Calculated properties

formula; space group; system; functional; result
C2H6Mg; P21/c; -; HSE06+D3; "theoretical smallest direct gap 4.882 eV; hole mass (harmonic mean over directions) 1.905 m_e"
Mg3Cd2ZnTe6; P-4m2; -; HSE12s; theoretical smallest direct gap 2.394 eV
C14H24Sn2; C2/m; -; TASK; theoretical smallest direct gap 5.478 eV
elpasolite GaKCs2F6; -; +1% [001] uniaxial strain; HSE06 hybrid DFT; "theoretical smallest direct gap 8.454 eV; energy relative to the unstrained cell 0.201 meV/atom; uniaxial stress, positive in tension 0.532 GPa"